- MoP (molybdenum monophosphide) (P-6m2), freestanding [0001]-oriented nanowire, 1.18 nm in diameter,, 24 atoms per unit cell, composition Mo₁₂P₁₂, competing magnetic state with local moments up to 0.29 μ_B summing to 0.81 μ_B: r2SCAN energy per 24-atom cell relative to the nonmagnetic state 0.009 eV